SiGe (Pmna), -1% biaxial strain in the (001) plane
functional: DFT-r2SCAN
first-shell Si bond distance (max.): 2.392 angstrom
lattice strain perpendicular to the (001) planes: 0.708 %

LuYAl₂O₆ (Fm3̄m)
functional: MACE-MPA-0 (machine-learned potential)
bulk elastic modulus: 197 GPa

GaAl₂N₃ (Immm)
functional: DFT-PBE
cell parameter a: 2.928 angstrom
unit-cell edge length b: 4.139 angstrom
c: 8.790 angstrom
ρ: 5.166 g/cm3
mean nearest-neighbor separation: 2.043 angstrom
d_min(Ga–first shell): 2.070 angstrom

Ba2TiTaO6 (P4/mmm), +2% biaxial strain in the (001) plane
functional: DFT-PBE
cell parameter a: 4.161 angstrom
c: 8.078 angstrom
ρ: 7.118 g/cm3
mean nearest-neighbor separation: 2.201 angstrom
d_min(Ta–first shell): 1.999 angstrom
first-shell Ta bond distance (max.): 2.080 angstrom

Cr₃NiAs₄ (P3̄m1)
functional: DFT-r2SCAN
D(E) averaged from about 0.2 eV below to about 0.2 eV above EF: 0.359 states/eV per atom
spin polarization near the Fermi level: 46.48 %
maximum site-projected spin moment: 3.358 Bohr magnetons

InF3 (Pm-3m), -3.6% biaxial strain in the (001) plane, other dimensions held
functional: DFT (LDA)
average electron effective mass: 0.42 m0

ordered Sn₀.₇₅Si₀.₂₅O₂ (Immm)
functional: rigid-ion Morse (force field)
lowest ω_opt(Γ) (< 0 if imaginary): 129.7 cm-1

BaSnO₃ (I4/m)
functional: LDA+U
average electron effective mass: 0.35 m0
lab value: BaSnO3 (phase not stated): electron mass = 0.19 m_e (film, La-doped, extrapolated to conduction band minimum, IR spectroscopy and ellipsometry)

Li₄Tl₃GaSe₈ (R3m)
functional: PET-OMAD-S (machine-learned potential)
elastic constant C44: 7.62 GPa

CuC2N2S2, sheet
functional: r2SCAN+SOC
remark: doubtful: it includes the strain energy of another functional's geometry
E_form: 0.24 eV atom⁻¹

chalcopyrite MgSiP2 (I-42d), +3% biaxial strain in the (001) plane
functional: DFT-PBE
remark: without LO-TO splitting
highest Γ-point phonon frequency: 462 cm-1

Hf₃InN₄ (Pm3̄m)
functional: DFT-PBEsol
E_form: -1.30 eV atom⁻¹